DFT results

crystal & symmetry & case & functional & remark & result \\
\hline
ZnPdPtTi & No. 119 & - & GGA-PBEsol & - & bulk modulus 198 GPa \\
ordered SrPb$_{2}$Sb$_{1.5}$As$_{0.5}$ & No. 8 & - & GGA-PBEsol & - & bulk modulus 34 GPa \\
B2 NiAl & Pm-3m & -2% uniaxial strain along [110] & WC & - & density of states within about 0.2 eV of the Fermi level 0.412 states/eV per atom; mean Fermi velocity 7.007 10⁵ m/s \\
Ag$_{6}$SrF$_{8}$ & No. 148 & +3% uniaxial deformation along [1$\bar{1}$00] & GGA-PBEsol & doubtful & mean electronic relative permittivity 4.151; long-wavelength refractive index (mean over directions) 2.038 \\
ordered Ba$_{0.25}$Sr$_{0.5}$Ca$_{0.25}$S & No. 65 & - & PET-OMAD-S+D3(BJ) (machine-learned potential) & - & bulk modulus 55 GPa \\
CaNi4O8 & R-3m & -1.5% uniaxial strain along [0001], other dimensions held & rev-vdW-DF2+U & - & largest spin moment on one atom 1.729 μB \\
NbSrO$_{2}$ & No. 12 & using the SrVO$_{2}$ cell parameters & HSE & doubtful: a missing or small moment may come from starting with too little spin, or none & calculated band gap 0.00 eV \\
RhW$_{3}$ & No. 221 & - & AM05 & - & formation energy 0.14 eV per atom \\